Ta₂VNbO₁₀ (space group No. 38) / HSE06 (remark: doubtful: it includes the strain energy of another functional's geometry) / energy of mixing from Ta3NbO10 and V3NbO10 in the Amm2 structure 21.96 meV/atom